Calculated properties

Crystal & Space group & System & Method & Remark & Result \\
\hline
MgCdSc3Ag & I4/mmm & - & rSCAN & doubtful: it includes the strain energy of another functional's geometry & ΔH$_{f}$ -0.2 eV atom⁻¹ \\
monoclinic Ca$_{2}$RhF$_{8}$ & C2/m, no. 12 & (001)-oriented surface, 4.2 Å thick layer & HSE12s & doubtful: this k-mesh is coarse for a metal & ionization potential 10.4 eV \\
TaMoRuCo2Rh3 & Pm & - & DFT-PBEsol & - & mean atomic volume 13 A^3/atom \\
orthorhombic BaSrPt$_{2}$Te$_{2}$ & Imm2, no. 44 & - & SOGGA & - & bulk modulus K 68 GPa \\
ScCuOS & R-3m & (11-20) surface, 7.2 Å film & HISS & - & theoretical energy band gap 2.7 eV \\
D0a TiCu$_{3}$ & - & (100)-oriented surface, 8.5 Å thick layer & TM & - & work function Φ 4.7 eV \\
hexagonal Zr$_{2}$MoB$_{6}$ & P6/mmm, no. 191 & (10-10)-oriented surface, 9.3 Å thick layer & r2SCAN+SOC & - & work function Φ 4.1 eV \\
rhombohedral FeCo$_{2}$NiSe$_{6}$ & R3, no. 146 & - & DFT-r2SCAN & - & density of states within about 0.4 eV of the Fermi energy 0.547 states/eV per atom \\
ZrSc7Si & Fmm2 & - & DFT-r2SCAN & - & ΔH$_{f}$ -0.1 eV atom⁻¹ \\
Cu3Au-type TiPt$_{3}$ & - & Mn$_{\mathrm{Pt}}$ center, site fraction 1/24 & DFT-PBEsol & doubtful & net spin magnetic moment per cell 1.901 μB \\
CrRh & P4/mmm & (110) surface, 9.2 Å film & HISS & - & work function Φ 4.4 eV \\
tetragonal Cs$_{2}$InCl$_{5}$ & I4mm, no. 107 & - & DD-r2SCANH & - & theoretical max. energy gap near E$_{F}$ 6.988 eV; theoretical gap between the highest occupied and lowest unoccupied levels 6.988 eV \\
RbCaCl3 & P4/mbm & (101) surface, 4.4 Å film & TASK & - & ionization potential 7.4 eV \\
monoclinic Ba$_{2}$Ti$_{3}$Se$_{8}$ & C2/m, no. 12 & (110)-oriented surface, 13.2 Å thick layer & DFT-HSE06 & - & theoretical energy band gap 1.7 eV \\
orthorhombic ZrPd$_{2}$Si$_{2}$ & Cmc2$_{1}$, no. 36 & v$_{\mathrm{Si}}^{0}$ center (5-fold site), 30-site supercell, all Δμ = 0 relative to the elemental phases & PET-OMat-S (machine-learned potential) & - & E$_{f}$ 1.8 eV \\
cubic IrNi$_{7}$ & Fm-3m, no. 225 & Ru$_{\mathrm{Ir}}$ center, site fraction 1/4 & DFT-r2SCAN & - & a-axis lattice constant 7.087 angstrom; average bond length at the dopant site (12 nearest neighbors) 2.501 angstrom; relative change in volume per atom -0.051 % \\